Relaxed structures from a DFT study of CH2CH2I adsorbed on Ru(0001) precovered with 2.0 CH2CHCHCH2 per nm²

They can include metastable forms and reference structures, such as a clean host or a free molecule. Learned potentials proposed many of the starting structures, and made any amorphous part.

A slab (C10H16IRu64), relaxed in rev-vdW-DF2 with the first 32 atoms held:
91
Lattice="10.8425 0 0 -5.4212 9.3898 0 0 0 22.5" pbc="T T F"
Ru 0 1.565 6
Ru 2.711 1.565 6
Ru 5.421 1.565 6
Ru 8.132 1.565 6
Ru -1.355 3.912 6
Ru 1.355 3.912 6
Ru 4.066 3.912 6
Ru 6.777 3.912 6
Ru -2.711 6.26 6
Ru 0 6.26 6
Ru 2.711 6.26 6
Ru 5.421 6.26 6
Ru -4.066 8.607 6
Ru -1.355 8.607 6
Ru 1.355 8.607 6
Ru 4.066 8.607 6
Ru 1.355 0.783 8.138
Ru 4.066 0.783 8.138
Ru 6.777 0.783 8.138
Ru 9.487 0.783 8.138
Ru 0 3.13 8.138
Ru 2.711 3.13 8.138
Ru 5.421 3.13 8.138
Ru 8.132 3.13 8.138
Ru -1.355 5.477 8.138
Ru 1.355 5.477 8.138
Ru 4.066 5.477 8.138
Ru 6.777 5.477 8.138
Ru -2.711 7.825 8.138
Ru 0 7.825 8.138
Ru 2.711 7.825 8.138
Ru 5.421 7.825 8.138
Ru -0.006 6.271 10.232
Ru 0.005 1.565 10.269
Ru 2.727 1.561 10.273
Ru 5.433 1.552 10.26
Ru 8.137 1.561 10.262
Ru -1.351 3.909 10.27
Ru 1.366 3.908 10.278
Ru 4.072 3.914 10.27
Ru 6.783 3.903 10.271
Ru 2.721 6.246 10.252
Ru -2.693 6.254 10.275
Ru 5.418 6.253 10.272
Ru -4.05 8.605 10.268
Ru -1.345 8.616 10.284
Ru 1.367 8.589 10.295
Ru 4.065 8.607 10.284
Ru 1.331 0.81 12.314
Ru 6.791 0.762 12.318
Ru 9.53 0.799 12.314
Ru 0.021 3.099 12.313
Ru 2.699 3.093 12.341
Ru -1.329 5.464 12.321
Ru 4.066 5.496 12.325
Ru 6.79 5.49 12.314
Ru -2.696 7.84 12.329
Ru 0.001 7.821 12.338
Ru 5.448 7.851 12.322
Ru 4.051 0.791 12.352
Ru 8.163 3.125 12.39
Ru 5.406 3.153 12.372
Ru 1.348 5.474 12.391
Ru 2.756 7.854 12.435
C 4.198 2.31 14.181
C 0.323 6.32 14.203
H 6.679 1.213 14.347
C 6.718 2.337 14.308
H 4.202 1.196 14.394
C 2.826 6.699 14.434
H 0.158 7.429 14.362
C 5.451 2.994 14.491
C 1.657 5.822 14.481
H 3.295 2.75 14.642
C 8.006 2.935 14.56
H -0.518 5.762 14.649
I -4.017 7.043 14.606
C 2.792 8.124 14.596
H 3.786 6.194 14.651
H 8.782 2.264 14.939
H 3.708 8.611 14.944
H 5.427 3.941 15.041
H 8 3.921 15.04
H 1.764 4.881 15.028
H 1.874 8.564 14.997
H 0.134 3.121 15.113
H 1.358 1.006 15.255
C 0.454 2.727 16.086
C 1.121 1.577 16.161
H 0.196 3.314 16.971
H 1.449 1.156 17.114

A slab (C10H16IRu64), relaxed in rev-vdW-DF2 with the first 32 atoms held:
91
Lattice="10.8425 0 0 -5.4212 9.3898 0 0 0 22.5" pbc="T T F"
Ru 0 1.565 6
Ru 2.711 1.565 6
Ru 5.421 1.565 6
Ru 8.132 1.565 6
Ru -1.355 3.912 6
Ru 1.355 3.912 6
Ru 4.066 3.912 6
Ru 6.777 3.912 6
Ru -2.711 6.26 6
Ru 0 6.26 6
Ru 2.711 6.26 6
Ru 5.421 6.26 6
Ru -4.066 8.607 6
Ru -1.355 8.607 6
Ru 1.355 8.607 6
Ru 4.066 8.607 6
Ru 1.355 0.783 8.138
Ru 4.066 0.783 8.138
Ru 6.777 0.783 8.138
Ru 9.487 0.783 8.138
Ru 0 3.13 8.138
Ru 2.711 3.13 8.138
Ru 5.421 3.13 8.138
Ru 8.132 3.13 8.138
Ru -1.355 5.477 8.138
Ru 1.355 5.477 8.138
Ru 4.066 5.477 8.138
Ru 6.777 5.477 8.138
Ru -2.711 7.825 8.138
Ru 0 7.825 8.138
Ru 2.711 7.825 8.138
Ru 5.421 7.825 8.138
Ru 8.126 1.561 10.242
Ru -1.351 8.616 10.248
Ru 0.013 1.563 10.253
Ru 2.718 1.554 10.285
Ru 5.423 1.568 10.29
Ru -1.346 3.894 10.26
Ru 1.358 3.914 10.276
Ru 4.071 3.907 10.258
Ru 6.774 3.922 10.27
Ru 2.705 6.25 10.269
Ru 5.432 6.249 10.268
Ru -2.699 6.268 10.286
Ru -0.001 6.262 10.276
Ru -4.054 8.602 10.274
Ru 1.348 8.605 10.274
Ru 4.071 8.606 10.271
Ru 1.353 0.804 12.299
Ru 4.061 0.773 12.319
Ru 6.789 0.791 12.294
Ru -0.003 3.115 12.337
Ru 2.683 3.119 12.335
Ru 8.145 3.119 12.31
Ru -1.346 5.44 12.314
Ru 1.351 5.466 12.317
Ru 6.786 5.481 12.316
Ru 2.704 7.845 12.314
Ru 5.431 7.835 12.315
Ru 9.489 0.705 12.39
Ru 5.439 3.116 12.403
Ru 4.046 5.465 12.379
Ru -2.74 7.841 12.458
Ru 0.028 7.855 12.457
C 2.88 4.63 14.174
C 3.326 9.169 14.222
C 4.787 9.18 14.227
H 2.902 8.12 14.302
H 5.23 8.142 14.311
H 2.761 3.519 14.361
C 5.387 4.379 14.469
C 4.184 5.19 14.495
C -2.073 8.643 14.487
C -0.607 8.631 14.486
C 5.434 2.952 14.571
I -1.359 3.712 14.641
H 2.008 5.151 14.61
C 0.164 7.431 14.598
C -2.869 7.46 14.606
H 6.321 4.924 14.688
H 2.882 0.208 14.76
H 5.297 0.183 14.768
H -0.082 0.479 14.877
H 8.181 0.452 14.878
H 4.54 2.437 14.938
H 6.373 2.529 14.939
H -2.379 6.529 14.898
H -0.342 6.507 14.887
H 4.234 6.141 15.036
H 1.164 7.522 15.027
H -3.865 7.575 15.038

A slab (C10H16IRu64), relaxed in rev-vdW-DF2 with the first 32 atoms held:
91
Lattice="10.8425 0 0 -5.4212 9.3898 0 0 0 22.5" pbc="T T F"
Ru 0 1.565 6
Ru 2.711 1.565 6
Ru 5.421 1.565 6
Ru 8.132 1.565 6
Ru -1.355 3.912 6
Ru 1.355 3.912 6
Ru 4.066 3.912 6
Ru 6.777 3.912 6
Ru -2.711 6.26 6
Ru 0 6.26 6
Ru 2.711 6.26 6
Ru 5.421 6.26 6
Ru -4.066 8.607 6
Ru -1.355 8.607 6
Ru 1.355 8.607 6
Ru 4.066 8.607 6
Ru 1.355 0.783 8.138
Ru 4.066 0.783 8.138
Ru 6.777 0.783 8.138
Ru 9.487 0.783 8.138
Ru 0 3.13 8.138
Ru 2.711 3.13 8.138
Ru 5.421 3.13 8.138
Ru 8.132 3.13 8.138
Ru -1.355 5.477 8.138
Ru 1.355 5.477 8.138
Ru 4.066 5.477 8.138
Ru 6.777 5.477 8.138
Ru -2.711 7.825 8.138
Ru 0 7.825 8.138
Ru 2.711 7.825 8.138
Ru 5.421 7.825 8.138
Ru 0.006 1.555 10.269
Ru 2.713 1.56 10.274
Ru 5.424 1.554 10.278
Ru 8.132 1.567 10.26
Ru -1.353 3.904 10.268
Ru 1.366 3.91 10.274
Ru 4.06 3.925 10.258
Ru 6.787 3.91 10.266
Ru 5.421 6.239 10.28
Ru -2.712 6.264 10.281
Ru 0.015 6.259 10.276
Ru 2.717 6.259 10.286
Ru -4.058 8.602 10.261
Ru -1.352 8.605 10.274
Ru 1.369 8.602 10.269
Ru 4.075 8.592 10.253
Ru 6.788 0.744 12.339
Ru 4.073 0.76 12.345
Ru 0.007 3.138 12.318
Ru 2.727 3.106 12.342
Ru 8.141 3.125 12.31
Ru -1.354 5.49 12.332
Ru 1.371 5.491 12.341
Ru 4.059 5.503 12.341
Ru -2.676 7.839 12.317
Ru -0.02 7.84 12.319
Ru 5.438 7.808 12.318
Ru 1.374 0.766 12.385
Ru 9.471 0.802 12.368
Ru 5.439 3.105 12.375
Ru 6.796 5.486 12.385
Ru 2.689 7.826 12.352
C 4.106 2.485 14.174
C 2.83 9.341 14.183
C 5.411 4.646 14.329
H 5.32 8.239 14.341
C 5.354 9.368 14.3
H 3.15 3.046 14.398
H 4.434 5.205 14.392
H 2.824 8.231 14.404
C 1.214 0.594 14.545
C 9.507 0.633 14.488
C 5.329 3.219 14.497
H 7.355 0.407 14.643
H 4.044 1.471 14.614
I -0.008 4.664 14.6
C 6.612 5.411 14.558
H -3.418 9.332 14.931
H 1.189 1.583 15.019
H 9.486 1.58 15.035
H 7.457 4.866 14.998
H 6.481 6.412 14.98
H 6.126 2.714 15.052
H 0.136 8.314 15.224
H -2.09 7.34 15.514
C -0.403 8.424 16.172
C -1.616 7.898 16.327
H 0.098 8.978 16.97
H -2.176 7.994 17.26

A slab (C10H16IRu64), relaxed in rev-vdW-DF2 with the first 32 atoms held:
91
Lattice="10.8425 0 0 -5.4212 9.3898 0 0 0 22.5" pbc="T T F"
Ru 0 1.565 6
Ru 2.711 1.565 6
Ru 5.421 1.565 6
Ru 8.132 1.565 6
Ru -1.355 3.912 6
Ru 1.355 3.912 6
Ru 4.066 3.912 6
Ru 6.777 3.912 6
Ru -2.711 6.26 6
Ru 0 6.26 6
Ru 2.711 6.26 6
Ru 5.421 6.26 6
Ru -4.066 8.607 6
Ru -1.355 8.607 6
Ru 1.355 8.607 6
Ru 4.066 8.607 6
Ru 1.355 0.783 8.138
Ru 4.066 0.783 8.138
Ru 6.777 0.783 8.138
Ru 9.487 0.783 8.138
Ru 0 3.13 8.138
Ru 2.711 3.13 8.138
Ru 5.421 3.13 8.138
Ru 8.132 3.13 8.138
Ru -1.355 5.477 8.138
Ru 1.355 5.477 8.138
Ru 4.066 5.477 8.138
Ru 6.777 5.477 8.138
Ru -2.711 7.825 8.138
Ru 0 7.825 8.138
Ru 2.711 7.825 8.138
Ru 5.421 7.825 8.138
Ru 5.433 1.538 10.248
Ru 0.008 1.56 10.249
Ru 2.711 1.564 10.275
Ru 8.125 1.561 10.278
Ru -1.352 3.903 10.278
Ru 1.369 3.903 10.265
Ru 4.056 3.906 10.27
Ru 6.795 3.903 10.262
Ru -2.707 6.262 10.261
Ru 0.01 6.265 10.273
Ru 2.734 6.264 10.256
Ru 5.429 6.252 10.271
Ru -4.053 8.613 10.258
Ru -1.352 8.591 10.276
Ru 1.364 8.593 10.287
Ru 4.075 8.604 10.27
Ru 6.776 0.735 12.341
Ru 4.036 0.779 12.342
Ru 9.489 0.777 12.329
Ru 0.02 3.139 12.322
Ru 5.427 3.143 12.331
Ru -1.359 5.492 12.337
Ru 1.392 5.501 12.328
Ru 4.066 5.464 12.301
Ru 6.799 5.472 12.29
Ru -2.695 7.82 12.312
Ru 0.004 7.836 12.33
Ru 2.707 7.838 12.314
Ru 2.75 3.075 12.373
Ru 8.128 3.131 12.378
Ru 5.413 7.728 12.425
Ru 1.326 0.749 12.451
C 3.966 2.235 14.205
H 9.855 0.673 14.332
C 0.093 1.012 14.272
C 6.5 2.347 14.316
H 4.049 1.127 14.415
H 6.513 1.222 14.376
C 5.217 2.962 14.468
C 7.766 3.023 14.52
C 4.831 7.444 14.522
C 6.168 7.963 14.498
C -4.343 9.386 14.526
I 0.066 4.891 14.592
H 0.211 1.973 14.776
H 3.083 2.607 14.758
H -3.86 7.284 14.782
H 4.005 8.092 14.839
H 7.691 4.036 14.94
H 4.707 6.406 14.851
H 8.552 2.43 15.002
H 5.164 3.92 14.998
H 1.977 0.278 15.086
H -1.414 7.939 15.544
H 1.022 8.288 15.543
C -0.919 8.46 16.37
C 0.4 8.647 16.369
H -1.552 8.812 17.188
H 0.91 9.166 17.184

A slab (C10H16IRu64), relaxed in rev-vdW-DF2 with the first 32 atoms held:
91
Lattice="10.8425 0 0 -5.4212 9.3898 0 0 0 22.5" pbc="T T F"
Ru 0 1.565 6
Ru 2.711 1.565 6
Ru 5.421 1.565 6
Ru 8.132 1.565 6
Ru -1.355 3.912 6
Ru 1.355 3.912 6
Ru 4.066 3.912 6
Ru 6.777 3.912 6
Ru -2.711 6.26 6
Ru 0 6.26 6
Ru 2.711 6.26 6
Ru 5.421 6.26 6
Ru -4.066 8.607 6
Ru -1.355 8.607 6
Ru 1.355 8.607 6
Ru 4.066 8.607 6
Ru 1.355 0.783 8.138
Ru 4.066 0.783 8.138
Ru 6.777 0.783 8.138
Ru 9.487 0.783 8.138
Ru 0 3.13 8.138
Ru 2.711 3.13 8.138
Ru 5.421 3.13 8.138
Ru 8.132 3.13 8.138
Ru -1.355 5.477 8.138
Ru 1.355 5.477 8.138
Ru 4.066 5.477 8.138
Ru 6.777 5.477 8.138
Ru -2.711 7.825 8.138
Ru 0 7.825 8.138
Ru 2.711 7.825 8.138
Ru 5.421 7.825 8.138
Ru 6.768 3.92 10.222
Ru 0.01 1.554 10.277
Ru 2.716 1.553 10.287
Ru 5.439 1.557 10.288
Ru 8.141 1.567 10.255
Ru -1.348 3.915 10.261
Ru 1.369 3.901 10.254
Ru 4.056 3.912 10.271
Ru -2.701 6.238 10.26
Ru 0.007 6.248 10.277
Ru 2.71 6.253 10.264
Ru 5.435 6.258 10.267
Ru -4.063 8.616 10.28
Ru -1.341 8.609 10.268
Ru 1.351 8.607 10.286
Ru 4.074 8.611 10.269
Ru 4.072 0.799 12.316
Ru 9.483 0.792 12.311
Ru -0.023 3.126 12.296
Ru 2.713 3.111 12.326
Ru 5.409 3.129 12.324
Ru -1.355 5.461 12.313
Ru 6.8 5.455 12.313
Ru -2.692 7.822 12.339
Ru -0.009 7.803 12.313
Ru 2.738 7.83 12.325
Ru 5.413 7.825 12.316
Ru 1.33 0.78 12.396
Ru 8.128 3.139 12.409
Ru 1.323 5.444 12.424
Ru 4.073 5.495 12.381
Ru 6.769 0.718 12.451
C 6.812 3.599 14.174
C 3.897 6.895 14.179
H 5.758 3.192 14.311
H 2.994 7.553 14.36
C 7.639 1.223 14.494
C 7.876 2.667 14.496
C 2.392 4.87 14.473
C 3.71 5.486 14.488
C 6.355 0.594 14.59
C 1.061 0.869 14.563
H 6.873 4.603 14.629
C 1.146 5.564 14.59
H 4.791 7.37 14.622
H 0.854 1.947 14.746
H 2.392 3.79 14.7
H 8.517 0.619 14.77
H 0.146 0.325 14.861
H 5.495 1.197 14.902
H 0.29 4.988 14.952
H 4.497 4.961 15.037
H 1.157 6.596 14.957
I -2.498 7.774 14.98
H 0.901 8.959 14.972
H 8.736 3.027 15.071
H 3.111 1.081 15.293
C 2.197 0.493 15.456
H 1.966 0.399 16.528
